First-principles data

According to DFT-PBE, Cu₂O₄Zn in I4₁/amd, no. 141 (+2% (110) biaxial strain) has a strain perpendicular to the (110) plane of -2.053 %.

According to MACE-MPA-0 (machine-learned potential), MgOTe in R3, no. 146 has a B_0 of 54 GPa.

According to PET-OMAD-S (machine-learned potential), AlAs₂Ga₄P₃ in Cm, no. 8 has a G_VRH of 41.52 GPa, a Young's modulus (Voigt–Reuss–Hill average) of 104.7 GPa, a polycrystalline Poisson's ratio ν (Hill average) of 0.261, a Vickers hardness (empirical model) of 6.269 GPa, a polycrystalline P-wave velocity of 5.459 km/s and an isotropic aggregate V_S of 3.105 km/s.

At the RPBE level, CFeO₂Sr in P4/mmm, no. 123 shows a net spin moment of 0.35 μ_B/atom.